Computed values

Task: estimate the DFT-r2SCAN result for Mg2Au6Ga [P4_2/mnm].
Answer: average Bader volume of Mg 5.5 Å^3, average Bader volume of Au 21.7 Å^3 and average Bader volume of Ga 12.5 Å^3

Q: What does DFT-r2SCAN give for CaPd(CO3)2 [R-3]?
A: The average Bader volume of Ca is 11.9 Å^3, the average Bader volume of Pd is 14.7 Å^3, the average Bader volume of C is 3.1 Å^3 and the average Bader volume of O is 13.6 Å^3.

Q: What does DFT-r2SCAN give for Ca2IrSi2 [C2/m]?
A: The average Bader volume of Ca is 14.0 Å^3, the average Bader volume of Ir is 27.3 Å^3 and the average Bader volume of Si is 23.5 Å^3.

Q: What does DFT-r2SCAN give for Mg6PtAg3 [P2_1/m]?
A: The average Bader volume of Mg is 6.6 Å^3, the average Bader volume of Pt is 41.4 Å^3 and the average Bader volume of Ag is 33.1 Å^3.